Simulation summary

Calculations on the complex formed by Al on the Ga site and a Ga vacancy defect (AlGa–VGa) in wurtzite GaN [P6$_{3}$mc] (charge -1, C1 symmetry, local vibrational mode: the highest of 5, mainly a stretch of N-Al) with RPBE at r2SCAN's lattice yield a harmonic frequency ω of 799 cm⁻¹.